Calculated properties

compound	space group	case	theory	remark	result
Cd1 Ti3 Zn2	Cmmm	-	r2SCAN meta-GGA	without LO-TO splitting	top zone-centre optical mode 255 1/cm
AlBN2	P-4m2	+1.5% biaxial strain in the (110) plane	r2SCAN meta-GGA	-	strain perpendicular to the (110) plane -1.358 %